{"compound": "beta-gallium oxide", "system": "substitutional magnesium on the gallium site complexed with substitutional sulfur on the oxygen site (Mg_Ga–S_O), charge 0, spin 1/2, on the O site with 3 Ga at a mean 1.91 Å and the Ga site with 6 O at a mean 2.00 Å, about C1 symmetry, nucleus: Mg with 5 O at 1.97 to 2.14 Å and 1 S at 2.55 Å, part of the defect, 2.55 Å from the atom with the most spin", "method": "HSE06", "remark": "this charge is never the stable one", "quadrupole coupling eQVzz/h of ²⁵Mg [MHz]": 7.19, "field-gradient asymmetry η": 0.70, "net spin on the atom (in its Voronoi cell) [electrons]": 0.036, "net s spin on the atom (in its PAW sphere) [electrons]": 0.001, "net p spin on the atom (in its PAW sphere) [electrons]": 0.003, "net d spin on the atom (in its PAW sphere) [electrons]": 0.002}
{"compound": "gallium nitride", "system": "substitutional lithium on the gallium site complexed with substitutional magnesium on the gallium site (Li_Ga–Mg_Ga), charge -1, spin 1, about Cs symmetry, nucleus: Mg with 4 N at 2.02 to 2.05 Å, part of the defect, 2.04 Å from the atom with the most spin", "method": "HSE06", "quadrupole coupling eQVzz/h of ²⁵Mg [MHz]": 5.67, "field-gradient asymmetry η": 0.73, "net spin on the atom (in its Voronoi cell) [electrons]": 0.005, "net s spin on the atom (in its PAW sphere) [electrons]": -0.001, "net p spin on the atom (in its PAW sphere) [electrons]": 0.001, "net d spin on the atom (in its PAW sphere) [electrons]": 0.002}
{"compound": "3C-SiC", "space_group": "F-43m", "system": "Mg on Si's site, 3C polytype, charge 0, spin 1, about C3v symmetry, nucleus: Mg with 4 C at 2.04 to 2.14 Å, part of the defect, 2.13 Å from the atom with the most spin", "method": "HSE06", "quadrupole coupling eQVzz/h of ²⁵Mg [MHz]": -17.9, "field-gradient asymmetry η": 0.00, "net spin on the atom (in its Voronoi cell) [electrons]": 0.099, "net s spin on the atom (in its PAW sphere) [electrons]": -0.008, "net p spin on the atom (in its PAW sphere) [electrons]": 0.036, "net d spin on the atom (in its PAW sphere) [electrons]": 0.014}
{"compound": "MgO", "space_group": "Fm-3m", "system": "Sc on Mg's site next to interstitial H, charge +1, spin 1/2, about C3v symmetry, nucleus: Mg with 6 O at 2.06 to 2.14 Å, 3.62 Å from the atom with the most spin, mean of 6 alike", "method": "DD-PBE0 on HSE06 geometries", "remark": "this charge is never the stable one", "quadrupole coupling eQVzz/h of ²⁵Mg [MHz]": -1.92, "net spin on the atom (in its Voronoi cell) [electrons]": 0.002}